| crystal | case | theory | remark | initial-state O 1s core-level binding energy shift relative to the O average in the defect-free film [eV] | initial-state contribution to the O 1s binding energy shift, referenced to the same atom with no defect present [eV] |
|---|---|---|---|---|---|
| amorphous InGaZnO4 | O atom (bonded to 1 In, 1 Ga and 2 Zn; to 1 In, 1 Ga and 1 Zn without the defect; 3.58 Å from the defect) at interstitial H (charge +1; as a hydroxyl; nearest metals Zn at 2.5 Å, Zn at 2.5 Å, In at 2.6 Å, In at 2.8 Å and In at 3.1 Å) | r2SCAN | not checked against measurements; a learned potential made the glass; includes a lasting rearrangement of the glass; without the cell's charged background, about 0.2 eV higher per unit of positive charge; with the core hole its sign may differ | 0.87 | 0.60 |